First-principles data

crystal & symmetry & functional & Re ε$_{r}$ at 633 nm wavelength & imaginary part of the dielectric function at 633 nm \\
\hline
TiRuRh$_{6}$ & P4/mmm & r2SCAN meta-GGA & -20 & 50 \\
La$_{2}$YRu & Cmcm & r2SCAN meta-GGA & 0.85 & 20 \\
NbPdAl & Cmcm & r2SCAN meta-GGA & -4.6 & 18 \\
Ca$_{2}$Rh$_{2}$Sn$_{3}$ & C2/m & r2SCAN meta-GGA & 2.2 & 14 \\
Mg$_{4}$Ir$_{2}$AlSi & P$\bar{6}$m2 & r2SCAN meta-GGA & 3.5 & 11 \\
Ti$_{4}$CuN$_{2}$ & Cmcm & r2SCAN meta-GGA & 0.31 & 20 \\
Tb$_{2}$RhSi$_{3}$ & P6$_{3}$/mmc & r2SCAN meta-GGA & 2.2 & 22 \\
Mg$_{6}$AgAl$_{2}$ & P$\bar{6}$2m & r2SCAN meta-GGA & -30 & 23 \\
LaIr$_{2}$SnAs & P4/nmm & r2SCAN meta-GGA & 0.91 & 14 \\
MoCo$_{2}$Zn & Fm$\bar{3}$m & r2SCAN meta-GGA & 11 & 60 \\
Y$_{3}$Ag$_{8}$ & C2/m & r2SCAN meta-GGA & -4.8 & 13 \\
MnPt5Ga & P4/mmm & r2SCAN meta-GGA & -3.5 & 28 \\
Ca$_{2}$IrPd$_{3}$Ga$_{4}$ & P$\bar{4}$m2 & r2SCAN meta-GGA & -11 & 16 \\
Cu$_{2}$SeS & P$\bar{4}$m2 & r2SCAN meta-GGA & -5.9 & 1.1 \\
Hf$_{6}$O & R$\bar{3}$ & r2SCAN meta-GGA & 5.6 & 24 \\
AcPd$_{2}$F$_{8}$ & Immm & r2SCAN meta-GGA & 3.0 & 0.30 \\
AgZnAl14 & Amm2 & r2SCAN meta-GGA & -58 & 29 \\
Ca$_{2}$Pt$_{4}$AlSi$_{3}$ & P$\bar{4}$m2 & r2SCAN meta-GGA & -10 & 12 \\
BaZnSb$_{2}$ & I4/mmm & r2SCAN+rVV10 & 7.3 & 5.0 \\
LaMgPt & P-62m & r2SCAN meta-GGA & -7.8 & 17 \\
Nb$_{4}$GaGeC$_{2}$ & P$\bar{6}$m2 & r2SCAN meta-GGA & 3.7 & 18 \\
Y$_{5}$Sn$_{4}$ & P6$_{3}$/mcm & r2SCAN meta-GGA & 1.8 & 20 \\
TaReSi & P-62m & r2SCAN meta-GGA & 21 & 18 \\
Ba2Au4InBi3 & P-4m2 & r2SCAN+rVV10 & 0.03 & 19 \\